Formula  Space group  Theory  ΔH_f [eV/atom]
rhombohedral Li3Y3P4  R-3m  DFT (r2SCAN)  -1.44
tetragonal Cs4MnSeCl4  P-4m2  r2SCAN+rVV10  -1.98